Relaxed structures from a DFT study of atomic H adsorbed on Al/Ni-terminated NiAl(110) precovered with 2.4 dmap per nm²

They can include metastable forms and reference structures, such as a clean host or a free molecule. Learned potentials proposed many of the starting structures, and made any amorphous part.

A slab (Al56C20H49N4Ni56O4), relaxed in rev-vdW-DF2 with the first 56 atoms held:
189
Lattice="14.112 0 0 -4.704 11.6418 0 0 0 25" pbc="T T F"
Ni 0 0 6
Ni 7.056 0 6
Al 4.704 0.832 6
Al 11.76 0.832 6
Ni 2.352 1.663 6
Ni 9.408 1.663 6
Al 0 2.495 6
Al 7.056 2.495 6
Ni 4.704 3.326 6
Ni 11.76 3.326 6
Al 2.352 4.158 6
Al 9.408 4.158 6
Ni 0 4.989 6
Ni 7.056 4.989 6
Al -2.352 5.821 6
Al 4.704 5.821 6
Ni 2.352 6.652 6
Ni 9.408 6.652 6
Al 0 7.484 6
Al 7.056 7.484 6
Ni -2.352 8.316 6
Ni 4.704 8.316 6
Al 2.352 9.147 6
Al 9.408 9.147 6
Ni 0 9.979 6
Ni 7.056 9.979 6
Al -2.352 10.81 6
Al 4.704 10.81 6
Ni 3.528 0 8.037
Ni 10.584 0 8.037
Al 1.176 0.832 8.037
Al 8.232 0.832 8.037
Ni 5.88 1.663 8.037
Ni 12.936 1.663 8.037
Al 3.528 2.495 8.037
Al 10.584 2.495 8.037
Ni 1.176 3.326 8.037
Ni 8.232 3.326 8.037
Al -1.176 4.158 8.037
Al 5.88 4.158 8.037
Ni 3.528 4.989 8.037
Ni 10.584 4.989 8.037
Al 1.176 5.821 8.037
Al 8.232 5.821 8.037
Ni -1.176 6.652 8.037
Ni 5.88 6.652 8.037
Al 3.528 7.484 8.037
Al 10.584 7.484 8.037
Ni 1.176 8.316 8.037
Ni 8.232 8.316 8.037
Al -1.176 9.147 8.037
Al 5.88 9.147 8.037
Ni -3.528 9.979 8.037
Ni 3.528 9.979 8.037
Al 1.176 10.81 8.037
Al 8.232 10.81 8.037
Al 4.717 0.815 10.043
Al 7.058 2.493 10.03
Al 9.396 4.178 10.046
Al 4.726 5.82 10.028
Al 7.072 7.491 10.038
Ni 4.706 8.322 10.021
Al 2.356 9.148 10.008
Al -2.355 10.794 10.029
Al 11.751 0.83 10.085
Ni 2.346 1.69 10.058
Ni 9.433 1.667 10.084
Al -0.015 2.494 10.055
Ni 4.676 3.324 10.064
Ni 11.733 3.307 10.084
Al 2.345 4.156 10.074
Ni 0.025 5.003 10.055
Ni 7.086 5.008 10.057
Al -2.348 5.825 10.055
Ni 2.353 6.629 10.061
Ni 9.425 6.655 10.111
Al 0.008 7.502 10.063
Ni -2.362 8.3 10.074
Al 9.405 9.134 10.058
Ni 7.068 10 10.065
Al 4.688 10.8 10.057
Ni 2.338 11.623 10.071
Ni 9.369 11.624 10.054
Ni 0.022 9.99 10.206
Ni 3.469 0.034 11.908
Ni 3.589 5.067 11.946
Ni 1.296 8.291 11.948
Ni -3.509 9.916 11.948
Ni 13.01 1.635 11.994
Ni 5.896 1.662 11.965
Ni 1.065 3.345 11.982
Ni 8.22 3.332 11.96
Ni 10.549 5.024 11.966
Ni -1.182 6.71 11.962
Ni 5.936 6.657 11.95
Ni 8.247 8.269 11.967
Ni 3.445 9.945 12.01
Ni 5.83 11.534 11.973
Al 1.158 0.772 12.095
Al 8.211 0.821 12.107
Al -1.204 4.227 12.105
Al 5.905 4.152 12.088
Al 3.614 7.452 12.085
Al 5.888 9.113 12.123
Al 3.613 2.404 12.157
Al 10.504 2.608 12.205
Al 1.145 5.859 12.326
Al -1.136 9.161 12.303
Al 8.266 10.723 12.372
Al 8.207 5.8 12.474
Al 1.156 10.891 12.499
Al 10.593 7.476 12.63
H 2.506 8.943 12.963
O 11.372 1.557 13.434
O 2.762 3.468 13.377
O -0.096 10.056 13.721
O 10.586 7.468 14.426
H -0.487 1.242 14.732
H 7.267 3.677 14.716
H 5.726 5.406 14.695
N 1.295 5.629 14.682
H -0.193 7.133 14.744
N 8.149 10.946 14.691
C 11.515 1.476 14.849
C 2.698 3.518 14.797
H 0.581 3.671 14.772
H 3.351 6.138 14.785
H 6.227 7.1 14.783
H 2.22 7.5 14.837
H 9.567 9.36 14.836
H 6.081 10.526 14.841
H -3.858 10.99 14.793
H 8.071 1.27 14.919
H -0.805 5.485 14.881
H 10.446 5.478 14.941
N 7.812 5.697 14.879
H 7.148 9.113 14.869
H 3.96 10.566 14.942
H 3.541 1.55 15.021
H 6.361 1.734 15.014
H 8.979 3.941 15.044
H 1.772 1.582 15.136
C 0.022 9.834 15.138
N 2.017 11.315 15.148
C 12.776 0.696 15.181
H 10.617 0.965 15.249
H 12.555 3.351 15.169
H 10.791 3.488 15.205
H 3.595 4.061 15.157
C 1.426 4.247 15.189
C 6.427 6.096 15.184
C 0.013 6.151 15.188
C 2.386 6.475 15.19
C 7.037 10.146 15.225
C 9.423 10.39 15.189
C 7.972 4.294 15.287
H -1.931 8.87 15.257
H 0.628 8.921 15.284
C 7.117 1.048 15.424
C 2.69 2.124 15.411
C 10.212 6.482 15.355
H 2.759 9.358 15.414
C 11.632 2.85 15.498
H 8.402 7.605 15.51
C 3.07 10.398 15.567
H 4.797 0.259 15.651
C 8.709 6.563 15.673
H -1.91 10.592 15.714
C -1.346 9.649 15.769
C 0.735 11.018 15.772
H 12.906 0.69 16.284
H 1.337 4.258 16.297
H 6.257 6.08 16.281
H 0.045 6.222 16.294
H 2.413 6.461 16.298
H 7.037 10.163 16.333
H 9.44 10.418 16.298
H 7.784 4.18 16.375
H 7.241 1.228 16.516
H 2.761 2.177 16.509
H -2.056 6.734 16.481
H 11.645 2.762 16.597
H 3.329 10.54 16.64
H 8.532 6.327 16.744
C 10.979 6.675 16.665
H -1.241 9.366 16.829
H 0.846 10.835 16.866
H 10.668 7.612 17.156
H 10.785 5.84 17.359

A slab (Al56C20H49N4Ni56O4), relaxed in rev-vdW-DF2 with the first 56 atoms held:
189
Lattice="14.112 0 0 -4.704 11.6418 0 0 0 25" pbc="T T F"
Ni 0 0 6
Ni 7.056 0 6
Al 4.704 0.832 6
Al 11.76 0.832 6
Ni 2.352 1.663 6
Ni 9.408 1.663 6
Al 0 2.495 6
Al 7.056 2.495 6
Ni 4.704 3.326 6
Ni 11.76 3.326 6
Al 2.352 4.158 6
Al 9.408 4.158 6
Ni 0 4.989 6
Ni 7.056 4.989 6
Al -2.352 5.821 6
Al 4.704 5.821 6
Ni 2.352 6.652 6
Ni 9.408 6.652 6
Al 0 7.484 6
Al 7.056 7.484 6
Ni -2.352 8.316 6
Ni 4.704 8.316 6
Al 2.352 9.147 6
Al 9.408 9.147 6
Ni 0 9.979 6
Ni 7.056 9.979 6
Al -2.352 10.81 6
Al 4.704 10.81 6
Ni 3.528 0 8.037
Ni 10.584 0 8.037
Al 1.176 0.832 8.037
Al 8.232 0.832 8.037
Ni 5.88 1.663 8.037
Ni 12.936 1.663 8.037
Al 3.528 2.495 8.037
Al 10.584 2.495 8.037
Ni 1.176 3.326 8.037
Ni 8.232 3.326 8.037
Al -1.176 4.158 8.037
Al 5.88 4.158 8.037
Ni 3.528 4.989 8.037
Ni 10.584 4.989 8.037
Al 1.176 5.821 8.037
Al 8.232 5.821 8.037
Ni -1.176 6.652 8.037
Ni 5.88 6.652 8.037
Al 3.528 7.484 8.037
Al 10.584 7.484 8.037
Ni 1.176 8.316 8.037
Ni 8.232 8.316 8.037
Al -1.176 9.147 8.037
Al 5.88 9.147 8.037
Ni -3.528 9.979 8.037
Ni 3.528 9.979 8.037
Al 1.176 10.81 8.037
Al 8.232 10.81 8.037
Al 4.705 0.83 10.03
Ni 2.355 1.685 10.039
Al 0.001 2.5 10.041
Al 7.046 2.489 10.032
Ni 4.676 3.307 10.039
Al 9.397 4.18 10.045
Ni 0.018 5.016 10.009
Al 4.718 5.808 10.023
Ni 2.35 6.641 10.036
Al 7.061 7.486 10.037
Ni 4.686 8.314 10.032
Al 2.343 9.145 10.023
Al 4.669 10.791 10.046
Ni 2.324 11.616 10.041
Ni 14.085 -0.001 10.068
Al 11.758 0.836 10.105
Ni 9.428 1.666 10.075
Ni 11.749 3.318 10.084
Al 2.347 4.158 10.058
Ni 7.078 5.003 10.057
Al -2.338 5.841 10.07
Ni 9.428 6.663 10.123
Al 0.015 7.505 10.061
Ni -2.359 8.314 10.1
Al 9.4 9.143 10.061
Ni 7.055 10.003 10.069
Al -2.342 10.813 10.052
Ni 0.023 9.995 10.186
Ni 3.543 0.11 11.919
Ni 5.82 1.649 11.946
Ni 1.181 3.344 11.944
Ni 8.195 3.334 11.95
Ni 3.545 4.96 11.929
Ni 5.909 6.633 11.944
Ni -3.526 9.963 11.941
Ni 5.773 11.526 11.949
Ni 13.064 1.692 11.998
Ni 10.566 5.015 11.954
Ni -1.093 6.704 11.976
Ni 1.286 8.249 11.973
Ni 8.214 8.274 11.956
Ni 3.412 9.943 12.026
Al 1.202 0.819 12.138
Al 8.18 0.834 12.071
Al 5.858 4.131 12.087
Al -1.145 4.236 12.091
Al 3.592 7.408 12.099
Al 5.855 9.102 12.117
Al 10.497 2.604 12.181
Al -1.148 9.173 12.272
Al 8.225 10.751 12.345
Al 1.239 5.785 12.478
Al 8.214 5.799 12.463
Al 10.611 7.484 12.537
Al 3.515 2.486 12.621
Al 1.177 10.958 12.75
H 2.28 9.216 12.975
O 11.414 1.608 13.409
O -0.222 10.037 13.723
O 10.579 7.526 14.329
O 3.36 2.574 14.415
H 3.703 4.605 14.447
H 1.125 3.524 14.6
H 7.475 3.634 14.624
H 5.833 5.316 14.681
N 7.976 10.928 14.668
H 13.614 1.147 14.784
H 7.912 1.277 14.767
C 11.526 1.55 14.826
H 6.225 1.855 14.774
N 1.373 5.598 14.783
N 7.913 5.675 14.841
H 6.284 7.026 14.77
H 6.851 9.163 14.831
H 9.295 9.263 14.75
H 5.879 10.646 14.763
H -4.054 10.85 14.821
H -0.704 5.186 14.862
H 10.576 5.556 14.929
H -0.283 6.902 14.898
H 3.648 10.544 14.945
H 9.159 3.975 15.037
H 3.312 6.449 14.992
H 1.956 7.591 14.962
N 1.737 11.418 14.995
H 11.077 3.661 15.052
C 3.218 3.816 15.067
C 12.705 0.667 15.188
C 6.924 1.143 15.234
H 10.577 1.131 15.219
H 12.794 3.255 15.22
C 1.726 4.212 15.219
C 8.124 4.274 15.236
C 6.517 6.027 15.163
H -2.315 9.232 15.2
C -0.298 10.026 15.161
C 6.798 10.207 15.172
C 9.195 10.272 15.165
C 0.017 5.91 15.265
C 2.283 6.612 15.337
C 10.284 6.56 15.303
H 4.521 0.51 15.358
H 2.354 9.441 15.441
H -2.178 11.012 15.383
C 11.774 2.916 15.453
H 8.421 7.587 15.529
H 0.213 9.108 15.516
C 2.722 10.467 15.534
C 8.785 6.558 15.647
C -1.728 10.045 15.65
C 0.423 11.273 15.642
H 12.796 0.63 16.294
H 7.008 1.335 16.323
H 4.982 3.492 16.287
H 1.408 4.094 16.276
H 7.893 4.137 16.313
H 6.36 5.997 16.26
H 6.775 10.232 16.281
H 9.19 10.238 16.274
C 3.919 3.742 16.422
H -0.011 5.882 16.372
H 2.254 6.609 16.445
H -1.995 7.03 16.37
H 11.66 2.87 16.548
C 11.058 6.859 16.59
H 2.928 10.685 16.601
H 8.642 6.277 16.712
H -1.754 9.935 16.746
H 0.528 11.26 16.746
H 3.456 2.95 17.034
H 3.851 4.693 16.975
H 10.663 7.767 17.074
H 10.973 6.023 17.304

A slab (Al56C20H49N4Ni56O4), relaxed in rev-vdW-DF2 with the first 56 atoms held:
189
Lattice="14.112 0 0 -4.704 11.6418 0 0 0 25" pbc="T T F"
Ni 0 0 6
Ni 7.056 0 6
Al 4.704 0.832 6
Al 11.76 0.832 6
Ni 2.352 1.663 6
Ni 9.408 1.663 6
Al 0 2.495 6
Al 7.056 2.495 6
Ni 4.704 3.326 6
Ni 11.76 3.326 6
Al 2.352 4.158 6
Al 9.408 4.158 6
Ni 0 4.989 6
Ni 7.056 4.989 6
Al -2.352 5.821 6
Al 4.704 5.821 6
Ni 2.352 6.652 6
Ni 9.408 6.652 6
Al 0 7.484 6
Al 7.056 7.484 6
Ni -2.352 8.316 6
Ni 4.704 8.316 6
Al 2.352 9.147 6
Al 9.408 9.147 6
Ni 0 9.979 6
Ni 7.056 9.979 6
Al -2.352 10.81 6
Al 4.704 10.81 6
Ni 3.528 0 8.037
Ni 10.584 0 8.037
Al 1.176 0.832 8.037
Al 8.232 0.832 8.037
Ni 5.88 1.663 8.037
Ni 12.936 1.663 8.037
Al 3.528 2.495 8.037
Al 10.584 2.495 8.037
Ni 1.176 3.326 8.037
Ni 8.232 3.326 8.037
Al -1.176 4.158 8.037
Al 5.88 4.158 8.037
Ni 3.528 4.989 8.037
Ni 10.584 4.989 8.037
Al 1.176 5.821 8.037
Al 8.232 5.821 8.037
Ni -1.176 6.652 8.037
Ni 5.88 6.652 8.037
Al 3.528 7.484 8.037
Al 10.584 7.484 8.037
Ni 1.176 8.316 8.037
Ni 8.232 8.316 8.037
Al -1.176 9.147 8.037
Al 5.88 9.147 8.037
Ni -3.528 9.979 8.037
Ni 3.528 9.979 8.037
Al 1.176 10.81 8.037
Al 8.232 10.81 8.037
Al 4.705 0.831 10.029
Ni 2.355 1.686 10.038
Al 0.001 2.501 10.04
Al 7.045 2.49 10.032
Ni 4.675 3.308 10.039
Al 9.395 4.181 10.045
Ni 0.017 5.017 10.01
Al 4.716 5.809 10.021
Ni 2.349 6.642 10.035
Al 7.061 7.488 10.037
Ni 4.686 8.316 10.033
Al 2.343 9.146 10.023
Al 4.67 10.793 10.048
Ni 2.324 11.616 10.041
Ni 14.085 0 10.068
Al 11.757 0.837 10.105
Ni 9.428 1.668 10.075
Ni 11.747 3.319 10.084
Al 2.346 4.159 10.058
Ni 7.077 5.005 10.057
Al -2.339 5.842 10.071
Ni 9.427 6.664 10.123
Al 0.014 7.506 10.06
Ni -2.359 8.314 10.099
Al 9.4 9.143 10.061
Ni 7.055 10.005 10.069
Al -2.342 10.814 10.051
Ni 0.023 9.996 10.187
Ni 3.542 0.11 11.919
Ni 5.819 1.65 11.945
Ni 1.179 3.345 11.943
Ni 3.543 4.962 11.928
Ni 5.904 6.636 11.94
Ni -3.524 9.963 11.94
Ni 13.063 1.695 11.995
Ni 8.194 3.336 11.95
Ni 10.561 5.017 11.955
Ni -1.094 6.705 11.975
Ni 1.285 8.249 11.973
Ni 8.215 8.278 11.956
Ni 3.411 9.945 12.025
Ni 5.778 11.529 11.954
Al 1.202 0.821 12.134
Al 8.179 0.835 12.071
Al 5.856 4.133 12.086
Al -1.148 4.237 12.091
Al 3.59 7.41 12.099
Al 5.856 9.106 12.118
Al 10.495 2.608 12.18
Al -1.147 9.174 12.274
Al 8.231 10.753 12.346
Al 1.237 5.786 12.478
Al 8.207 5.802 12.461
Al 10.609 7.486 12.539
Al 3.514 2.486 12.618
Al 1.175 10.959 12.747
H 2.282 9.213 12.975
O 11.403 1.597 13.404
O -0.218 10.032 13.726
O 10.592 7.517 14.334
O 3.357 2.573 14.412
H 3.694 4.606 14.443
H 1.119 3.52 14.596
H 7.399 3.667 14.652
H 5.795 5.369 14.673
H 6.269 7.074 14.744
N 8.019 10.942 14.665
H 13.608 1.186 14.774
H 7.884 1.313 14.758
C 11.511 1.534 14.822
H 6.185 1.855 14.779
N 1.364 5.595 14.781
N 7.879 5.701 14.833
H 6.94 9.15 14.833
H 9.384 9.31 14.754
H 5.93 10.607 14.787
H -4.007 10.921 14.796
H -0.71 5.173 14.86
H 10.53 5.541 14.909
H -0.299 6.891 14.894
H 3.673 10.597 14.93
H 9.094 3.979 15.038
H 3.301 6.449 14.993
H 1.942 7.59 14.967
N 1.742 11.422 14.994
H 10.995 3.627 15.067
C 3.211 3.816 15.064
C 6.488 6.076 15.149
C 12.713 0.682 15.182
H 10.573 1.087 15.21
C 6.903 1.157 15.232
H 12.725 3.277 15.224
C 1.719 4.209 15.216
C 8.069 4.302 15.246
H -2.272 9.166 15.223
C -0.268 9.996 15.165
C 6.866 10.189 15.182
C 9.261 10.323 15.156
C 0.007 5.901 15.263
C 10.264 6.547 15.294
C 2.271 6.61 15.338
H 4.518 0.478 15.381
H 2.41 9.457 15.421
H -2.159 10.943 15.445
C 11.718 2.903 15.459
H 8.422 7.617 15.482
H 0.268 9.084 15.495
C 2.752 10.492 15.521
C 8.763 6.583 15.627
C -1.689 9.978 15.68
C 0.437 11.249 15.651
H 6.33 6.061 16.246
H 12.809 0.65 16.288
H 6.991 1.348 16.321
H 4.978 3.501 16.283
H 1.401 4.089 16.273
H 7.849 4.185 16.327
H 6.856 10.207 16.29
H 9.268 10.303 16.266
C 3.914 3.745 16.419
H -0.02 5.874 16.37
H 2.243 6.603 16.446
H -2.01 6.946 16.383
H 11.61 2.845 16.554
C 11.037 6.807 16.591
H 2.957 10.706 16.59
H 8.604 6.329 16.697
H -1.693 9.843 16.774
H 0.552 11.227 16.755
H 3.455 2.95 17.03
H 3.839 4.695 16.972
H 10.667 7.723 17.081
H 10.917 5.968 17.294

A slab (Al56C20H49N4Ni56O4), relaxed in rev-vdW-DF2 with the first 56 atoms held:
189
Lattice="14.112 0 0 -4.704 11.6418 0 0 0 25" pbc="T T F"
Ni 0 0 6
Ni 7.056 0 6
Al 4.704 0.832 6
Al 11.76 0.832 6
Ni 2.352 1.663 6
Ni 9.408 1.663 6
Al 0 2.495 6
Al 7.056 2.495 6
Ni 4.704 3.326 6
Ni 11.76 3.326 6
Al 2.352 4.158 6
Al 9.408 4.158 6
Ni 0 4.989 6
Ni 7.056 4.989 6
Al -2.352 5.821 6
Al 4.704 5.821 6
Ni 2.352 6.652 6
Ni 9.408 6.652 6
Al 0 7.484 6
Al 7.056 7.484 6
Ni -2.352 8.316 6
Ni 4.704 8.316 6
Al 2.352 9.147 6
Al 9.408 9.147 6
Ni 0 9.979 6
Ni 7.056 9.979 6
Al -2.352 10.81 6
Al 4.704 10.81 6
Ni 3.528 0 8.037
Ni 10.584 0 8.037
Al 1.176 0.832 8.037
Al 8.232 0.832 8.037
Ni 5.88 1.663 8.037
Ni 12.936 1.663 8.037
Al 3.528 2.495 8.037
Al 10.584 2.495 8.037
Ni 1.176 3.326 8.037
Ni 8.232 3.326 8.037
Al -1.176 4.158 8.037
Al 5.88 4.158 8.037
Ni 3.528 4.989 8.037
Ni 10.584 4.989 8.037
Al 1.176 5.821 8.037
Al 8.232 5.821 8.037
Ni -1.176 6.652 8.037
Ni 5.88 6.652 8.037
Al 3.528 7.484 8.037
Al 10.584 7.484 8.037
Ni 1.176 8.316 8.037
Ni 8.232 8.316 8.037
Al -1.176 9.147 8.037
Al 5.88 9.147 8.037
Ni -3.528 9.979 8.037
Ni 3.528 9.979 8.037
Al 1.176 10.81 8.037
Al 8.232 10.81 8.037
Al 4.709 0.846 10.044
Al 11.773 0.831 10.041
Ni 9.413 1.67 10.014
Al 7.058 2.499 10.046
Al 9.389 4.155 10.035
Ni -0.038 4.971 10.049
Al 4.709 5.815 9.998
Al 9.392 9.171 10.05
Al 4.735 10.823 9.999
Ni 2.359 11.624 10.025
Ni 0.013 0.003 10.115
Ni 2.337 1.653 10.073
Al -0.009 2.481 10.056
Ni 11.768 3.347 10.063
Al 2.357 4.148 10.056
Ni 7.024 4.981 10.06
Al 11.753 5.823 10.08
Ni 2.357 6.678 10.099
Ni 9.428 6.667 10.079
Al -0.001 7.484 10.069
Al 7.039 7.476 10.057
Ni -2.374 8.3 10.083
Ni 4.681 8.302 10.061
Al 2.341 9.15 10.097
Ni 0.03 9.989 10.055
Ni 7.075 9.984 10.062
Al -2.347 10.817 10.051
Ni 4.727 3.346 10.195
Ni 10.606 0.003 11.944
Ni 3.549 0.053 11.949
Ni 5.939 1.608 11.928
Ni 10.524 4.886 11.947
Ni 3.56 5.083 11.916
Ni 3.62 10.095 11.898
Ni 12.933 1.61 11.967
Ni 1.17 3.249 11.952
Ni 8.206 3.322 11.982
Ni -1.097 6.616 11.994
Ni 5.808 6.57 11.999
Ni 1.101 8.332 12.03
Ni 8.204 8.33 11.964
Ni -3.55 10.024 11.961
Al 8.263 0.866 12.136
Al 10.58 2.458 12.122
Al 1.165 5.722 12.097
Al 8.203 5.822 12.078
Al 5.873 9.127 12.104
Al -1.194 9.214 12.094
Al 3.526 7.541 12.209
Al 10.492 7.607 12.196
Al 3.544 2.518 12.285
Al -1.163 4.07 12.375
Al 1.189 10.818 12.367
Al 8.196 10.787 12.471
Al 1.187 0.816 12.621
Al 5.972 4.11 12.647
H 4.661 5.922 12.978
O 11.391 6.59 13.426
O 4.61 3.253 13.741
O 2.496 7.753 13.706
H 3.418 9.493 14.315
O 1.155 0.847 14.414
H 4.317 0.421 14.746
H 6.671 0.955 14.736
N -1.36 4.295 14.699
H 7.373 8.634 14.705
C 2.778 8.688 14.745
H 5.751 10.31 14.698
N 1.195 10.659 14.693
H 10.902 0.381 14.766
H 0.014 2.672 14.821
H 10.666 3.953 14.805
H 8.128 6.075 14.807
H -0.498 6.195 14.767
C -2.602 6.517 14.841
H 6.47 6.706 14.8
H -0.904 10.376 14.785
H 11.679 2.5 14.873
H 8.489 3.691 14.896
H 0.729 4.288 14.852
H 0.651 8.645 14.929
N 7.829 10.674 14.879
H 3.195 11.34 14.947
N 6.614 4.621 15.024
H -3.624 10.528 15.042
H -3.194 8.584 15.111
H 9.063 8.968 15.09
H 2.517 2.49 15.245
C 4.548 3.259 15.177
C 11.599 3.542 15.213
C -0.118 3.689 15.209
C -1.382 5.686 15.194
H 10.585 6.047 15.233
H -1.45 8.311 15.223
C 1.473 9.309 15.24
C 6.429 11.03 15.178
C -0.141 11.074 15.155
C 2.17 11.63 15.215
C 7.134 5.967 15.269
C 8.035 9.28 15.297
H 7.182 2.628 15.433
H 2.671 4.267 15.37
H 4.712 5.371 15.391
C -3.909 11.544 15.386
H 13.054 0.964 15.495
H 5.037 2.335 15.544
C 7.585 3.64 15.52
H 4.487 7.584 15.463
C -2.432 7.889 15.482
C 3.117 3.308 15.669
C 5.304 4.484 15.664
C 8.691 11.577 15.674
C 3.549 7.997 15.862
H 6.786 0.075 16.317
H 11.576 3.57 16.322
H -0.124 3.681 16.319
H -1.274 5.67 16.3
H 2.957 7.17 16.288
H 1.462 9.38 16.348
H 6.259 11.02 16.275
H -0.161 11.098 16.263
H 7.222 6.165 16.359
H 7.816 9.162 16.379
H 2.596 0.336 16.525
H 7.839 3.837 16.582
H -2.511 7.822 16.579
C 1.523 0.206 16.7
H 3.797 8.707 16.668
H 8.507 11.347 16.746
H 3.09 3.23 16.769
H 5.398 4.459 16.772
H 1.139 1.141 17.142
H -3.327 11.036 17.43

A slab (Al56C20H48N4Ni56O4), relaxed in rev-vdW-DF2 with the first 56 atoms held:
188
Lattice="14.112 0 0 -4.704 11.6418 0 0 0 25" pbc="T T F"
Ni 0 0 6
Ni 7.056 0 6
Al 4.704 0.832 6
Al 11.76 0.832 6
Ni 2.352 1.663 6
Ni 9.408 1.663 6
Al 0 2.495 6
Al 7.056 2.495 6
Ni 4.704 3.326 6
Ni 11.76 3.326 6
Al 2.352 4.158 6
Al 9.408 4.158 6
Ni 0 4.989 6
Ni 7.056 4.989 6
Al -2.352 5.821 6
Al 4.704 5.821 6
Ni 2.352 6.652 6
Ni 9.408 6.652 6
Al 0 7.484 6
Al 7.056 7.484 6
Ni -2.352 8.316 6
Ni 4.704 8.316 6
Al 2.352 9.147 6
Al 9.408 9.147 6
Ni 0 9.979 6
Ni 7.056 9.979 6
Al -2.352 10.81 6
Al 4.704 10.81 6
Ni 3.528 0 8.037
Ni 10.584 0 8.037
Al 1.176 0.832 8.037
Al 8.232 0.832 8.037
Ni 5.88 1.663 8.037
Ni 12.936 1.663 8.037
Al 3.528 2.495 8.037
Al 10.584 2.495 8.037
Ni 1.176 3.326 8.037
Ni 8.232 3.326 8.037
Al -1.176 4.158 8.037
Al 5.88 4.158 8.037
Ni 3.528 4.989 8.037
Ni 10.584 4.989 8.037
Al 1.176 5.821 8.037
Al 8.232 5.821 8.037
Ni -1.176 6.652 8.037
Ni 5.88 6.652 8.037
Al 3.528 7.484 8.037
Al 10.584 7.484 8.037
Ni 1.176 8.316 8.037
Ni 8.232 8.316 8.037
Al -1.176 9.147 8.037
Al 5.88 9.147 8.037
Ni -3.528 9.979 8.037
Ni 3.528 9.979 8.037
Al 1.176 10.81 8.037
Al 8.232 10.81 8.037
Al 4.706 0.828 10.033
Ni 2.359 1.687 10.047
Al 0.001 2.498 10.04
Al 7.045 2.491 10.034
Ni 4.677 3.31 10.039
Al 9.395 4.182 10.045
Ni 0.021 5.015 10.012
Al 4.712 5.816 10.026
Ni 2.354 6.631 10.022
Al 0.012 7.5 10.049
Al 7.061 7.481 10.041
Ni 4.698 8.306 10.015
Al 4.678 10.792 10.037
Ni 2.332 11.627 10.027
Al 11.761 0.836 10.098
Ni 9.428 1.668 10.074
Ni 11.748 3.317 10.084
Al 2.35 4.158 10.066
Ni 7.073 5 10.057
Al -2.341 5.838 10.066
Ni 9.425 6.663 10.124
Ni -2.362 8.312 10.091
Al 2.346 9.144 10.056
Al 9.4 9.142 10.061
Ni 7.059 10.002 10.067
Al -2.345 10.814 10.05
Ni 9.384 11.64 10.068
Ni 0.017 9.991 10.172
Ni 3.549 0.091 11.922
Ni 5.827 1.636 11.943
Ni 1.171 3.341 11.942
Ni 8.196 3.336 11.95
Ni 3.55 4.992 11.931
Ni 5.883 6.638 11.944
Ni -3.522 9.96 11.941
Ni 5.789 11.53 11.943
Ni 13.059 1.684 11.996
Ni 10.564 5.019 11.954
Ni -1.097 6.697 11.966
Ni 1.231 8.252 11.956
Ni 8.213 8.275 11.957
Ni 3.46 9.967 11.99
Al 1.205 0.814 12.138
Al 8.187 0.832 12.071
Al 5.855 4.13 12.088
Al -1.151 4.232 12.09
Al 3.547 7.476 12.14
Al 5.853 9.103 12.115
Al 10.496 2.608 12.182
Al -1.159 9.165 12.266
Al 8.233 10.748 12.351
Al 1.236 5.793 12.476
Al 8.2 5.802 12.459
Al 10.606 7.482 12.54
Al 3.518 2.486 12.586
Al 1.226 10.869 12.676
O 11.405 1.601 13.408
O -0.178 9.991 13.7
O 10.576 7.52 14.332
O 3.352 2.568 14.379
H 3.683 4.602 14.422
H 1.113 3.503 14.584
H 7.423 3.652 14.642
H 7.963 1.242 14.75
H 5.804 5.35 14.675
N 8.003 10.931 14.669
H 13.602 1.17 14.784
C 11.507 1.53 14.825
H 6.277 1.824 14.78
H -0.722 5.151 14.835
N 1.352 5.577 14.777
N 7.887 5.69 14.838
H 6.27 7.056 14.756
H 6.914 9.144 14.83
H 9.36 9.293 14.76
H 5.912 10.607 14.771
H -4.024 10.9 14.825
H 10.549 5.549 14.931
H -0.313 6.869 14.896
H 3.699 10.531 14.911
C 3.207 3.805 15.04
H 9.113 3.977 15.039
H 3.284 6.436 15.018
H 1.925 7.571 14.977
N 1.785 11.385 14.97
H 11.013 3.629 15.064
C -0.254 9.995 15.14
C 12.703 0.67 15.188
C 6.979 1.102 15.223
H 10.565 1.086 15.207
C 1.714 4.191 15.204
C 8.085 4.29 15.244
C 6.494 6.057 15.155
H -2.275 9.207 15.187
C 6.842 10.184 15.176
C 9.237 10.303 15.169
H 4.571 0.479 15.326
H 12.735 3.257 15.258
C -0.01 5.873 15.253
C 10.266 6.555 15.304
H 2.409 9.394 15.312
H -2.132 10.989 15.35
C 2.25 6.592 15.351
C 11.718 2.895 15.47
H 8.414 7.604 15.509
H 0.252 9.079 15.501
C 2.764 10.416 15.477
C 8.766 6.572 15.64
C -1.684 10.023 15.627
C 0.472 11.242 15.612
H 4.981 3.482 16.244
H 12.795 0.636 16.294
H 7.075 1.282 16.314
H 1.403 4.066 16.262
H 7.86 4.164 16.323
H 6.333 6.035 16.252
H 6.821 10.205 16.284
H 9.231 10.272 16.279
C 3.919 3.725 16.39
H -0.045 5.832 16.36
H -2.011 7.001 16.38
H 2.207 6.58 16.458
H 11.586 2.836 16.562
C 11.038 6.847 16.594
H 2.949 10.573 16.56
H 8.614 6.302 16.707
H -1.71 9.925 16.725
H 0.573 11.231 16.718
H 3.849 4.672 16.95
H 3.465 2.926 16.999
H 10.654 7.763 17.072
H 10.937 6.016 17.31
